{"compound": "wurtzite AlN", "space_group": "P63mc", "system": "C on N's site next to Si on Al's site, charge +1, spin 1/2, about Cs symmetry, nucleus: Al with 4 N at 1.88 to 1.93 Å, 4.81 Å from the atom with the most spin", "method": "r²SCAN on HSE06 geometries", "remark": "the isotropic part lacks core polarization", "isotropic component of the aluminum-27 hyperfine interaction [MHz]": 4.00, "²⁷Al anisotropic hyperfine constant b (A∥ = a + 2b) [MHz]": 1.65}